With r²SCAN+rVV10, we obtain for Sn_4 cluster on the bare (0001) surface of θ-TaN with Ta as the outermost layer (lowest-energy isomer identified, without surface reaction) (remark: this method missed its lab check; a larger cell may hold a lower, longer shape; the program warned about an electronic state; the slab's magnetism may be an artefact) an Eb = [n E_adatom/slab − E_cluster/slab − (n − 1) E_slab]/n of 0.18 eV, an E_detach (one atom to an isolated adatom) of 0.19 eV, a mean adsorption energy per atom relative to free atoms (positive = exothermic) of 4.92 eV and an E_2 + E_2 − EN (adsorbed clusters, N the total number of atoms) of 0.13 eV.
Calculations on an isolated pair of neutral Y and Sn atoms (lowest electronic state found, relative to the separate atoms) with scalar-relativistic r²SCAN (remark: not checked against measurements) yield an E_int at R = 2.2 Å of 0.257 eV, an E_int at R = 2.4 Å of -1.066 eV and an E_int at R = 2.6 Å of -1.820 eV.